Calculated properties

Task: estimate the r2SCAN result for Sr5PtC2S2 in #63.
Answer: total magnetic moment per atom 0.00 μB per atom

Q: What does r²SCAN+rVV10 give for Ga2SnO3 in #10?
A: The total magnetic moment per atom is 0.00 μB per atom.

Q: What does r2SCAN give for YSnRuO6 in #163?
A: The volume is 12.8 Å³ per atom.

Q: What does r²SCAN+rVV10 give for HgBeTe2 in Pna21?
A: The volume is 27.7 Å³ per atom.

Task: estimate the r²SCAN+rVV10 result for Ni2S3 in #31.
Answer: calculated bandgap energy 0.07 eV

Task: estimate the r2SCAN result for Cu10In4Ga5AlS20 in #1.
Answer: calculated bandgap energy 0.94 eV

Q: What does r²SCAN+rVV10 give for SnOS in #29?
A: The ρ is 4.85 g/cm³, the energy relative to the most stable decomposition products is 367 meV per atom and the cohesive energy is 4.00 eV/atom.
Experimentally, SnOS (phase not stated) has a density of 5.31 g/cm³ (experimental, not X-ray).

Q: What does r²SCAN+U give for MnCrOF2 in #2?
A: The volume is 13.4 Å³ per atom.

Q: What does r²SCAN+rVV10 give for BiGaTiS5 in #11?
A: The total magnetic moment per atom is 0.00 μB per atom.

Q: What does r2SCAN give for NiTh4N4(112) surface in #129 (no spin)?
A: The γ_surf is 1.34 J m⁻².

Task: estimate the r2SCAN result for Ti2V4CoGa3 in #160.
Answer: total magnetic moment per atom 0.35 μB per atom

Task: estimate the r2SCAN result for Mg3Hf5B8 in #187.
Answer: volume 13.0 Å³ per atom